First-principles data

| Crystal | Symmetry | Method | Result |
|---|---|---|---|
| Ti₃Mn₃SiAs₂ | P6̄2m, #189 | r2SCAN | number of electrons in occupied 4s states per As atom 1.5; DOS-weighted average of E − EF over occupied As 4s states -12.70 eV; number of electrons in occupied 4p states per As atom 4.0; DOS-weighted average of E − EF over occupied As 4p states -4.83 eV |
| Li4RhSiO6 | C2 | r2SCAN | number of electrons in occupied 4d states per Rh atom 7.0; VBM-referenced center of mass of the occupied Rh 4d partial DOS -3.39 eV; number of electrons in occupied 3p states per Si atom 0.8; VBM-referenced center of mass of the occupied Si 3p partial DOS -5.89 eV; number of electrons in occupied 2p states per O atom 5.1; VBM-referenced center of mass of the occupied O 2p partial DOS -3.78 eV |
| C₃H₅KO₄ | P2₁/c, #14 | r2SCAN+rVV10 | number of electrons in occupied 3p states per K atom 6.0; VBM-referenced center of mass of the occupied K 3p partial DOS -11.04 eV; number of electrons in occupied 1s states per H atom 0.6; VBM-referenced center of mass of the occupied H 1s partial DOS -5.33 eV; number of electrons in occupied 2p states per C atom 2.4; VBM-referenced center of mass of the occupied C 2p partial DOS -5.15 eV |
| Y2NiRuGa4 | Amm2 | r2SCAN | number of electrons in occupied 4d states per Y atom 2.0; DOS-weighted average of E − EF over occupied Y 4d states -2.48 eV; number of electrons in occupied 3d states per Ni atom 8.8; DOS-weighted average of E − EF over occupied Ni 3d states -1.90 eV; number of electrons in occupied 4d states per Ru atom 7.5; DOS-weighted average of E − EF over occupied Ru 4d states -2.05 eV |
| Ba5Si4 | C2/m | r2SCAN | number of electrons in occupied 5p states per Ba atom 6.0; DOS-weighted average of E − EF over occupied Ba 5p states -14.18 eV; number of electrons in occupied 3p states per Si atom 3.8; DOS-weighted average of E − EF over occupied Si 3p states -1.89 eV |
| YSc₂Ni₄Si₄ | Immm, #71 | r2SCAN | number of electrons in occupied 4d states per Y atom 2.4; DOS-weighted average of E − EF over occupied Y 4d states -2.78 eV; number of electrons in occupied 3d states per Sc atom 2.0; DOS-weighted average of E − EF over occupied Sc 3d states -2.39 eV; number of electrons in occupied 3d states per Ni atom 8.8; DOS-weighted average of E − EF over occupied Ni 3d states -2.22 eV |
| Ba₃PdSn₃ | C2/m, #12 | r2SCAN | number of electrons in occupied 5p states per Ba atom 6.0; DOS-weighted average of E − EF over occupied Ba 5p states -13.96 eV; number of electrons in occupied 4d states per Pd atom 9.5; DOS-weighted average of E − EF over occupied Pd 4d states -2.65 eV; number of electrons in occupied 5s states per Sn atom 1.6; DOS-weighted average of E − EF over occupied Sn 5s states -6.95 eV |
| MnNiRhGe | I4̄m2, #119 | r2SCAN | number of electrons in occupied 4s states per Ge atom 1.4; DOS-weighted average of E − EF over occupied Ge 4s states -10.08 eV; number of electrons in occupied 4p states per Ge atom 3.1; DOS-weighted average of E − EF over occupied Ge 4p states -4.69 eV |
| C₂₀H₂₄Cl₄N₂O₄Pd | P1̄, #2 | r2SCAN+rVV10 | number of electrons in occupied 2p states per N atom 3.5; VBM-referenced center of mass of the occupied N 2p partial DOS -7.40 eV; number of electrons in occupied 1s states per H atom 0.6; VBM-referenced center of mass of the occupied H 1s partial DOS -6.35 eV; number of electrons in occupied 4d states per Pd atom 8.8; VBM-referenced center of mass of the occupied Pd 4d partial DOS -1.46 eV |
| Sb2O(SO4)2 | P41212 | r2SCAN | number of electrons in occupied 5s states per Sb atom 1.7; VBM-referenced center of mass of the occupied Sb 5s partial DOS -5.39 eV; number of electrons in occupied 5p states per Sb atom 1.4; VBM-referenced center of mass of the occupied Sb 5p partial DOS -3.95 eV; number of electrons in occupied 3p states per S atom 1.2; VBM-referenced center of mass of the occupied S 3p partial DOS -6.43 eV |
| LaTi₄(PO₄)₆ | P1, #1 | r2SCAN+U | number of electrons in occupied 3p states per P atom 1.0; VBM-referenced center of mass of the occupied P 3p partial DOS -7.86 eV; number of electrons in occupied 2p states per O atom 5.0; VBM-referenced center of mass of the occupied O 2p partial DOS -5.56 eV |
| GaSnSe | R-3m | r2SCAN+rVV10 | number of electrons in occupied 4s states per Ga atom 1.2; DOS-weighted average of E − EF over occupied Ga 4s states -7.61 eV; number of electrons in occupied 4p states per Ga atom 1.7; number of electrons in occupied 5s states per Sn atom 1.3; DOS-weighted average of E − EF over occupied Sn 5s states -8.20 eV; number of electrons in occupied 5p states per Sn atom 2.7 |
| BaScBi₂ | C2/m, #12 | r2SCAN+rVV10 | number of electrons in occupied 6p states per Bi atom 4.2; DOS-weighted average of E − EF over occupied Bi 6p states -1.68 eV |
| Mg4RhIrSn2 | P-6m2 | r2SCAN | number of electrons in occupied 4d states per Rh atom 8.8; DOS-weighted average of E − EF over occupied Rh 4d states -2.31 eV; number of electrons in occupied 5d states per Ir atom 8.5; DOS-weighted average of E − EF over occupied Ir 5d states -2.52 eV; number of electrons in occupied 5s states per Sn atom 1.6; DOS-weighted average of E − EF over occupied Sn 5s states -7.89 eV |
| BaPa(PO₄)₂ | C2/c, #15 | r2SCAN | number of electrons in occupied 5p states per Ba atom 6.0; VBM-referenced center of mass of the occupied Ba 5p partial DOS -13.62 eV; number of electrons in occupied 6d states per Pa atom 1.4; VBM-referenced center of mass of the occupied Pa 6d partial DOS -7.08 eV; number of electrons in occupied 5f states per Pa atom 1.7; VBM-referenced center of mass of the occupied Pa 5f partial DOS -2.06 eV |
| La₂CuZnO₆ | R3̄, #148 | r2SCAN | number of electrons in occupied 5d states per La atom 1.1; DOS-weighted average of E − EF over occupied La 5d states -3.12 eV; number of electrons in occupied 4f states per La atom 0.2; DOS-weighted average of E − EF over occupied La 4f states -2.30 eV; number of electrons in occupied 3d states per Cu atom 8.9; DOS-weighted average of E − EF over occupied Cu 3d states -4.19 eV |
| AgSiTeO₆ | C2/c, #15 | r2SCAN | number of electrons in occupied 4d states per Ag atom 9.4; VBM-referenced center of mass of the occupied Ag 4d partial DOS -2.53 eV; number of electrons in occupied 3p states per Si atom 0.8; VBM-referenced center of mass of the occupied Si 3p partial DOS -5.48 eV; number of electrons in occupied 5s states per Te atom 0.8; VBM-referenced center of mass of the occupied Te 5s partial DOS -10.32 eV |
| C₂₀H₁₈CdN₂O₁₀ | P1̄, #2 | r2SCAN+rVV10 | number of electrons in occupied 2p states per N atom 3.0; VBM-referenced center of mass of the occupied N 2p partial DOS -7.25 eV; number of electrons in occupied 1s states per H atom 0.6; VBM-referenced center of mass of the occupied H 1s partial DOS -7.12 eV; number of electrons in occupied 4d states per Cd atom 10; VBM-referenced center of mass of the occupied Cd 4d partial DOS -7.29 eV |
| Ca₃Cu₃Zn | C2/m, #12 | r2SCAN | number of electrons in occupied 3d states per Cu atom 9.9; DOS-weighted average of E − EF over occupied Cu 3d states -3.06 eV; number of electrons in occupied 3d states per Zn atom 10; DOS-weighted average of E − EF over occupied Zn 3d states -7.44 eV |
| La4Rh3Zn | Pmm2 | r2SCAN | number of electrons in occupied 5d states per La atom 2.2; DOS-weighted average of E − EF over occupied La 5d states -2.03 eV; number of electrons in occupied 4f states per La atom 0.2; DOS-weighted average of E − EF over occupied La 4f states -1.76 eV; number of electrons in occupied 4d states per Rh atom 8.4; DOS-weighted average of E − EF over occupied Rh 4d states -2.26 eV |
| ScVPt₂Sn₂ | Pmn2₁, #31 | r2SCAN | number of electrons in occupied 3d states per Sc atom 1.8; VBM-referenced center of mass of the occupied Sc 3d partial DOS -2.08 eV; number of electrons in occupied 3d states per V atom 3.8; VBM-referenced center of mass of the occupied V 3d partial DOS -1.58 eV; number of electrons in occupied 5d states per Pt atom 8.9; VBM-referenced center of mass of the occupied Pt 5d partial DOS -3.89 eV |
| La₂AgSi | Amm2, #38 | r2SCAN | number of electrons in occupied 3p states per Si atom 3.1; DOS-weighted average of E − EF over occupied Si 3p states -1.67 eV |
| Ca₂Au₆Al₃ | R3̄c, #167 | r2SCAN | number of electrons in occupied 5d states per Au atom 9.7; DOS-weighted average of E − EF over occupied Au 5d states -5.03 eV; number of electrons in occupied 3p states per Al atom 2.7; DOS-weighted average of E − EF over occupied Al 3p states -3.66 eV |
| Ce2NiPdGe4 | Amm2 | r2SCAN | number of electrons in occupied 5d states per Ce atom 2.2; DOS-weighted average of E − EF over occupied Ce 5d states -2.65 eV; number of electrons in occupied 4f states per Ce atom 1.1; DOS-weighted average of E − EF over occupied Ce 4f states -0.38 eV; number of electrons in occupied 3d states per Ni atom 8.9; DOS-weighted average of E − EF over occupied Ni 3d states -2.23 eV |
| Y₂FeCo₃Si₄ | P4̄m2, #115 | r2SCAN | number of electrons in occupied 4d states per Y atom 2.2; DOS-weighted average of E − EF over occupied Y 4d states -2.97 eV; number of electrons in occupied 3d states per Fe atom 7.1; DOS-weighted average of E − EF over occupied Fe 3d states -1.63 eV; number of electrons in occupied 3d states per Co atom 8.0; DOS-weighted average of E − EF over occupied Co 3d states -2.09 eV |
| YRuGeSi | P21/m | r2SCAN | number of electrons in occupied 4d states per Y atom 2.1; DOS-weighted average of E − EF over occupied Y 4d states -2.67 eV; number of electrons in occupied 4d states per Ru atom 7.6; DOS-weighted average of E − EF over occupied Ru 4d states -2.96 eV; number of electrons in occupied 4s states per Ge atom 1.3; DOS-weighted average of E − EF over occupied Ge 4s states -9.19 eV |
| NdTb3S6 | P21/m | r2SCAN | number of electrons in occupied 5d states per Nd atom 1.8; number of electrons in occupied 5d states per Tb atom 1.8; number of electrons in occupied 3p states per S atom 4.7; VBM-referenced center of mass of the occupied S 3p partial DOS -2.13 eV |
| Nb4GeC2S | P-6m2 | r2SCAN | number of electrons in occupied 4d states per Nb atom 4.1; DOS-weighted average of E − EF over occupied Nb 4d states -3.80 eV; number of electrons in occupied 4s states per Ge atom 1.4; DOS-weighted average of E − EF over occupied Ge 4s states -9.00 eV; number of electrons in occupied 4p states per Ge atom 2.8; DOS-weighted average of E − EF over occupied Ge 4p states -3.10 eV |
| CaZnF₄ | Cmc2₁, #36 | r2SCAN | number of electrons in occupied 3d states per Zn atom 10; VBM-referenced center of mass of the occupied Zn 3d partial DOS -2.95 eV; number of electrons in occupied 2p states per F atom 5.8; VBM-referenced center of mass of the occupied F 2p partial DOS -2.69 eV |
| C₁₂H₁₆CuN₄O₄ | P2₁/c, #14 | r2SCAN+rVV10 | number of electrons in occupied 2p states per C atom 2.7; VBM-referenced center of mass of the occupied C 2p partial DOS -6.14 eV; number of electrons in occupied 2p states per O atom 4.7; VBM-referenced center of mass of the occupied O 2p partial DOS -4.43 eV |
| RaICl | Pnma, #62 | r2SCAN+rVV10 | number of electrons in occupied 5p states per I atom 5.8; VBM-referenced center of mass of the occupied I 5p partial DOS -0.90 eV; number of electrons in occupied 3p states per Cl atom 5.8; VBM-referenced center of mass of the occupied Cl 3p partial DOS -2.06 eV |
| Ba2ScPt7As3 | I-4m2 | r2SCAN | number of electrons in occupied 5p states per Ba atom 6.0; DOS-weighted average of E − EF over occupied Ba 5p states -12.94 eV; number of electrons in occupied 3d states per Sc atom 1.7; DOS-weighted average of E − EF over occupied Sc 3d states -3.15 eV; number of electrons in occupied 5d states per Pt atom 9.0; DOS-weighted average of E − EF over occupied Pt 5d states -3.26 eV |